Computed values

Within DFT (r2SCAN), rhombohedral Fe3Sb4O6F6 (space group #160) is found to have an average spin moment per Fe atom including induced moments of 3.94 μB.